clean (10$\bar{1}$0) surface of AlN, surface N atom (bonded to 3 Al, and to Ti of the adsorbate; 0.1 Å above the adsorbate-free surface's top heavy atom) beside the adsorbed product of the step TiCl4 → TiCl3* + Cl*, coverage 1.08 per nm²; r²SCAN+rVV10 (remark: the product may have lower forms); smallest bond length d(N–Al): 1.85 Å; longest N–Al bond length: 1.98 Å; bond length between surface N and adsorbate Ti: 2.13 Å